Computed values

Sr3Zn3Si2Ge (space group R32, No. 155) / r2SCAN / formation energy: -0.53 eV per atom
InGa3PAs3 (space group P1) / PET-OMat-S (machine-learned potential) / formation energy: -0.30 eV per atom